First-principles data

Formula, Space group, System, Theory, Remark, Result
W_2 on the (101) surface of α-cristobalite SiO2 bearing 4.9 F atoms per nm², -, "lowest form found, unreacted with the surface", r2SCAN+rVV10, this method missed its lab check; rests on an intact structure that is metastable against reacting with the surface; the flat form isn't level, binding energy per atom against isolated adatoms (positive if bound) 2.16 eV; energy to detach one atom as an isolated adatom 4.32 eV; energy per atom relative to the bulk metal 5.94 eV; binding energy per atom against free atoms (positive if bound) 2.41 eV
amorphous InGaZnO4 quenched at 270 K/ps, -, "Zn atom (bonded to 4 O; 3.83 Å from the defect) at an O vacancy holding one H (charge -1; as H on metal; the missing O was bonded to 2 In and 2 Ga; nearest metals Ga at 1.8 Å, Ga at 2.3 Å, In at 2.5 Å, Zn at 3.4 Å and In at 3.5 Å)", LAK on r2SCAN geometries, "such values missed their lab check; a learned potential made the glass; the structure isn't a minimum in HSE06; it may ionize in a larger cell; metals trap two of the electrons, and in HSE06 such forms are almost never as stable as charge +1; includes a lasting rearrangement of the glass", quadrupole coupling C_Q of ⁶⁷Zn 17.9 MHz
perovskite SrTiO3 with 4 Sr replaced by Ba in a supercell of 8 formula units, -, "one quasi-random cell, (001) film clamped to the lattice of SrVO3, space group P42mc, pseudocubic axes a ≤ b", PBEsol, the same calculation in PBEsol on the r2SCAN+rVV10 structure missed its lab check; for one orientation of the dopants, optical permittivity along a 5.98; optical permittivity along b 5.98; optical permittivity along c 5.06
pristine molybdenum (110) substrate, -, "N atom (in N2; bonded to N, and to 3 Mo of the surface; one of 2 alike) of reacted N2O (split into N2 (on Mo) and O (on Mo)), coverage 0.89 per nm²", r2SCAN ΔSCF on r2SCAN+rVV10 geometries, not checked against measurements; other products may be lower, "core-level N 1s binding-energy shift (relative to N bonded to N in gaseous N2O, after adding the adsorbate-free surface's work function) -5.60 eV; initial-state part of the N 1s shift (relative to N bonded to N in gaseous N2O, after adding the adsorbate-free surface's work function) -0.07 eV; final-state (screening) part of the N 1s shift (relative to N bonded to N in gaseous N2O, after adding the adsorbate-free surface's work function) -5.53 eV"
gaseous Mg(NCO)2, -, name: bis(isocyanato)magnesium, binary-encounter-Bethe (BEB) theory on Hartree-Fock orbitals with an ωB97M-V threshold, not checked against measurements, peak total electron-impact ionization cross section 10.9 Å²; electron energy at the peak of the ionization cross section 86 eV
monoclinic HfO2, P2_1/c, "H_i-Sr_Hf associate, net spin 1 μB at charge 0 and 0 μB at charge -1", HISS, one charge is never the lowest (negative U), mass-weighted displacement ΔQ between the charge states (0/-1) 3.53 amu^½ Å; largest displacement of an atom between the charge states (0/-1) 0.23 Å
gaseous RhI(CO)2, -, name: dicarbonyliodorhodium, ωB97M-V//ωB97X-D3(BJ), -, I 5p share of the orbital emptied by vertical ionization 84 %; Rh 4d share of the orbital emptied by vertical ionization 11 %; root-mean-square radius of the orbital emptied by vertical ionization 1.9 Å
zinc-blende BP, F-43m, "O_P center, neutral, 1 unpaired electron, 1e20 defects/cm³", HSE06 (partly with r2SCAN force constants) + T-matrix and Boltzmann transport, "the same calculation in r2SCAN missed its lab check; leaves out scattering by the defect's spin or reorientation; from a small supercell, whose images affect the defect strongly", reduction of the lattice thermal conductivity at 300 K 51 %; added thermal resistivity at 300 K 2.0 m K/kW
reaction W(Cp)* → W* + (Cp)* on W(110), -, -, r2SCAN+rVV10//rev-vdW-DF2, this method puts whole depositions too far uphill, reaction energy (each species adsorbed separately) -0.09 eV
Rh–Cl bond scission in RhCl* to give Rh* and Cl* on O-modified Rh(211) (7.5 O adatoms per nm²), -, 1.07 nm² cell, harmonic transition-state theory on r2SCAN+rVV10//rev-vdW-DF2, "the same calculation in rev-vdW-DF2 missed its lab check on clean surfaces' barriers; the layer rearranges into a higher form than its reference, and a lower one may exist; the barrier may be far too high, as the path may not begin at the reactant's lowest pose; the surface itself rearranges; the slab's lower magnetic state isn't used", log10 of the forward rate constant in s⁻¹ (200 °C) 4.7; log10 of the forward rate constant in s⁻¹ (300 °C) 6.1; log10 of the forward rate constant in s⁻¹ (400 °C) 7.1
cubic Ge, Fd-3m, "Zn on Ge's site at the 90° Shockley partial, Burgers vector 1/6⟨112⟩, line along ⟨110⟩, glide plane (111), core structure: glide set, with the double-period reconstruction, one defect per 16.1 Å of line", HSE06 on r2SCAN geometries, the same calculation in r2SCAN missed its lab check in Si; an electronic state is unsure, "binding energy to the dislocation (positive if they attract, charge -2) 0.56 eV"
the reaction cyclo[C(C(CH2)(CH3))CHCHC(CH3)CHCH]* + O* → cyclo[C(C(CH2)2)CHCHC(CH3)CHCH]* + OH* on Ru(10-15), -, -, RPBE//rev-vdW-DF2, -, activation barrier from the separately adsorbed reactants 1.76 eV
gas-phase reaction TaCl5(SMe2) → TaCl5 + Me2S, -, -, ωB97M-V//PBE0-D3(BJ), not checked against measurements, bond dissociation enthalpy at 298 K 89.9 kJ/mol; Gibbs energy of reaction at 298 K and 1 bar 42 kJ/mol; Gibbs energy of reaction at 500 K and 1 bar 8 kJ/mol; Gibbs energy of reaction at 700 K and 1 bar -24 kJ/mol
amorphous oxide with a metal composition of In:Ga:Zn = 1:1:2, -, "In atom (neighbours O at 2.02, 2.08, 2.11, 2.14 and 2.57 Å; nearest metal Zn at 3.06 Å; 5.0 Å from the defect) at an O vacancy (charge +1; the missing O was bonded to 2 In and 1 Ga; nearest metals In at 2.1 Å, Ga at 2.5 Å, In at 2.6 Å, Zn at 3.1 Å and In at 4.0 Å)", LAK on r2SCAN geometries, not checked against measurements; a learned potential made the glass; the isotropic part lacks core polarization; this form is never the stable one in HSE06, isotropic ¹¹⁵In hyperfine coupling 41.9 MHz; principal ¹¹⁵In hyperfine value (smallest in size) 40.8 MHz; principal ¹¹⁵In hyperfine value (middle in size) 41.2 MHz; principal ¹¹⁵In hyperfine value (largest in size) 43.7 MHz
reaction Ir(MeCp)(chd)(g) + 3/4 HCHO(g) → Ir(s) + cyclo[C(CH2)CHCHCHCH](g) + C6H6(g) + 3/4 CH4(g) + 3/4 H2O(g), -, "chd: 1,3-cyclohexadiene", ωB97M-V with measured sublimation enthalpies, this method missed its lab check, reaction enthalpy at 298 K -0.76 eV
"amorphous Si3N4, surface groups: 4.3 NH2/nm² + 4.3 NH/nm²", -, "(cyclopentadienyl)tris(dimethylamido)hafnium adsorbed on a full inhibitor layer of hexafluoroacetylacetone (enol) (bound by Hhfac + NH2* → C5HO2F6* + NH3; 1.7 per nm²), less one molecule per cell,, 1.16 nm² cell", r2SCAN+rVV10, not checked against measurements; one patch of a glass that a learned potential made; the slab has a lower form, molecular adsorption energy (negative if bound) -1.16 eV